Calculated properties

amorphous La2Hf2O7, Nb on Hf's site, mean over sites by HSE06 (remark: this method failed its lab check; a learned potential made the glass) → charge-state transition level (0/+) referenced to the VBM 3.88 eV, charge-state transition level (0/+) under the CBM 1.45 eV, charge-state transition level (−/0) referenced to the VBM 4.52 eV, charge-state transition level (−/0) under the CBM 0.81 eV
non-crystalline silicon yttrium magnesium oxide (Si0.55Y0.36Mg0.09O1.73) by r2SCAN+rVV10 (remark: a learned potential made the glass) → specific heat capacity in the harmonic approximation at 100 K 0.229 J g⁻¹ K⁻¹, specific heat capacity in the harmonic approximation at 150 K 0.353 J g⁻¹ K⁻¹, specific heat capacity in the harmonic approximation at 200 K 0.451 J g⁻¹ K⁻¹, specific heat capacity in the harmonic approximation at 250 K 0.528 J g⁻¹ K⁻¹, specific heat capacity in the harmonic approximation at 300 K 0.590 J g⁻¹ K⁻¹, specific heat capacity in the harmonic approximation at 400 K 0.678 J g⁻¹ K⁻¹